Q: What does r2SCAN+rVV10 give for Ag2SiTe3 (Imm2)?
A: The real part of the dielectric function at 633 nm is 11 and the absorptive part ε_2 of the complex permittivity for 633 nm light is 3.7.

Q: What does r2SCAN+rVV10 give for CsCuZnSe2 (Cmme)?
A: The first-neighbor distance r(Cu–Se) is 2.26 Å, the first-neighbor distance r(Zn–Se) is 2.49 Å and the first-neighbor distance r(Cs–Se) is 3.65 Å.

Q: What does HSE06 hybrid DFT give for KPdF3 (Pm-3m)?
A: The theoretical VBM–CBM gap is 3.60 eV.

Task: estimate the r2SCAN meta-GGA result for MoNi3Pt2 (C2/m).
Answer: DOS at E_F with SOC 0.92 per eV per atom

Task: estimate the r2SCAN+SOC result for TiNi9Zn2 (P4/mmm).
Answer: orbital moment of Ti for c-axis magnetisation -0.003 μB and Ti orbital magnetic moment (spin quantization axis along a) -0.003 μB

Task: estimate the r2SCAN meta-GGA result for Sr2BiFeO5 (Cmc21).
Answer: average spin moment per Fe atom including induced moments 4.81 μB

Task: estimate the HSE06 hybrid DFT result for Li3CrV4O8 (C2/m).
Answer: theoretical minimum direct band gap 0.96 eV

Q: What does HSE06 hybrid DFT give for NaSeBr4 (P-1)?
A: The theoretical minimum direct band gap is 1.09 eV.

Q: What does r2SCAN meta-GGA give for Cd2PaVO6 (R3)?
A: The average volume per atom is 13.0 Å³/atom.

Q: What does r2SCAN meta-GGA give for Sc5ZrIn4 (P4/mmm)?
A: The C11 is 118 GPa, the C12 is 38.7 GPa, the C13 is 60.8 GPa, the C33 is 98.3 GPa, the C44 is 63.5 GPa and the C66 is 43.2 GPa.

Task: estimate the r2SCAN meta-GGA result for Sc2Pd6B (Fm-3m).
Answer: first-neighbor distance r(Pd–B) 2.09 Å and first-neighbor distance r(Sc–Pd) 2.88 Å

Task: estimate the r2SCAN meta-GGA result for U3Pt4Ga2 (C2/m).
Answer: zz component of the Ga electric-field-gradient tensor in its principal axis system 11.1 ×10²¹ V/m², asymmetry parameter η of the Ga EFG tensor 0.17, magnitude of the Ga quadrupole coupling constant 45.8 MHz and frequency of the uppermost Ga NQR line 23.0 MHz

Q: What does r2SCAN meta-GGA give for Ca4Pd3Ag (Pmm2)?
A: The bare intraband plasma frequency ħω_p is 3.93 eV, the minimum Drude plasma frequency over polarization directions is 3.52 eV, the lowest plasmon excitation energy is 6.77 eV, the Q_LSP (−ε′/ε″) at 633 nm is 0.56, the solar absorptance at zero transmittance is 41 % and the visible transmittance T_vis at a film thickness of 10 nm is 39 %.

Q: What does r2SCAN meta-GGA give for La3Au4Si2 (C2/m)?
A: The real part of the dielectric function at 633 nm is -3.1 and the absorptive part ε_2 of the complex permittivity for 633 nm light is 15.

Task: estimate the r2SCAN meta-GGA result for NbGeSb (P4/nmm).
Answer: partial DOS of Nb 4d states at E_F per eV and Nb atom 0.47, partial DOS of Ge 4s states at E_F per eV and Ge atom 0.017, partial DOS of Ge 4p states at E_F per eV and Ge atom 0.069, partial DOS of Sb 5s states at E_F per eV and Sb atom 0.008 and partial DOS of Sb 5p states at E_F per eV and Sb atom 0.11

Task: estimate the r2SCAN meta-GGA result for Nd2AlO3N (I4mm).
Answer: neodymium 5d occupation number per atom 1.3, mean energy of the filled neodymium 5d states measured from the valence band edge -2.98 eV, aluminum 3p occupation number per atom 0.7, mean energy of the filled aluminum 3p states measured from the valence band edge -5.00 eV, oxygen 2p occupation number per atom 5.0 and mean energy of the filled oxygen 2p states measured from the valence band edge -3.71 eV